Simulation summary

YGaO2Se (P4mm)
functional: SevenNet-0 (machine-learned potential)
V/N: 17.2 Å³ per atom

Cd2Sn3O8 (C2/m)
functional: vdW-DF2
V/N: 15.4 Å³ per atom

MgNa2SiSe4 (I-42m)
functional: GGA-PBEsol
V/N: 27.2 Å³ per atom

BaMgHg2Al2 (P-3m1)
functional: HSE
V/N: 25.1 Å³ per atom

FrBe2BO3F2 (R32), (0001)-plane biaxial strain: +1%
functional: PET-MAD-S 1.6+D3(BJ) (machine-learned potential)
V/N: 14.2 Å³ per atom

IrTeCl (P3m1)
functional: r2SCAN+D3(BJ)
V/N: 23.8 Å³ per atom

Ca3PbF8 (Pm-3m)
functional: GGA-PBEsol
V/N: 14.2 Å³ per atom

Ca3InPd4 (Im-3m)
functional: LDA
V/N: 18.6 Å³ per atom

CsNO2 (Amm2)
functional: vdW-DF3-opt2
V/N: 19.8 Å³ per atom

Na2CdSiSe4 (I-42m)
functional: N12
V/N: 23.5 Å³ per atom

Ni6Au3Zn2Cu (C2/m)
functional: GGA-PBEsol
V/N: 12.5 Å³ per atom

K2AgIrCl6 (P-3m1), [1-100] axis strained uniaxially by +0.5%
functional: r²SCAN
V/N: 27.9 Å³ per atom

BS (P-3m1)
functional: MACE-MPA-0+D3(BJ) (machine-learned potential)
V/N: 13.5 Å³ per atom

In3P2As (I-4m2)
functional: SCAN+rVV10
V/N: 26.2 Å³ per atom

Ca3LaFe4C4 (I4mm)
functional: LDA
V/N: 15.5 Å³ per atom

K2SnSe3 (P-1), (001)-plane biaxial strain: -1%
functional: r²SCAN
V/N: 33.5 Å³ per atom